Computed values

With GGA-PBE, we obtain for wurtzite CuI a lattice parameter a of 4.288 Å and a cell parameter along the c axis of 7.056 Å. Experimentally, it has a = 4.31 Å (hP4).
With rev-vdW-DF2, we obtain for a freestanding sheet of CrSiTe3 in R-3, rhombohedral (2-layer) a mean nearest-neighbour distance of 2.538 Å, a z_max − z_min of the atomic positions of 10.29 Å and an average interlayer spacing of 6.843 Å.
Calculations on the (11-20) surface plane of TiSiC2 in P3m1, trigonal (4.9 Å thick) with GGA-PBE yield a conduction band minimum below the vacuum level of 3.81 eV.
With r2SCAN+SOC, we obtain for the Si_Ga defect (next to 6 Ga, 2 Hf and 4 Ti) in ordered Hf0.5Ti0.5Ga2 in I-4m2, tetragonal (1/16 substitution) a N(E) within ~0.4 eV of E_F of 0.356 states/eV per atom.